Calculated properties

We ran r²SCAN on Na3PuS4 (space group P2/c, #13) and found that its effective density of valence states at 300 K is 1.4e+20 per cm³, its distance to the next valence band of its spin is 0.01 eV and its distance to the valence top of the other spin is 0.28 eV.

We ran r²SCAN on Y6GeAs2S3 (space group C2/m) and found that its permittivity at 633 nm (ε1) is 5.0 and its permittivity at 633 nm (ε2) is 5.8.

We ran r2SCAN+rVV10 on Tl2BiSbS4 (space group Imma, #74) and found that its states at the Fermi level per eV per atom of its element (Tl 6s) is 0.003, its states at the Fermi level per eV per atom of its element (Tl 6p) is 0.004, its states at the Fermi level per eV per atom of its element (Bi 6s) is 0.00, its states at the Fermi level per eV per atom of its element (Bi 6p) is 0.007, its states at the Fermi level per eV per atom of its element (Sb 5s) is 0.004 and its states at the Fermi level per eV per atom of its element (Sb 5p) is 0.009.

When MgAu7Al2 (space group I4/mmm, #139) is calculated with r²SCAN, the shear modulus is 28.0 GPa, the Young's modulus is 77.9 GPa, the Poisson ratio is 0.39, the density is 13.5 g/cm³, the hydrostatic bulk modulus is 120 GPa and the universal anisotropy index is 0.98.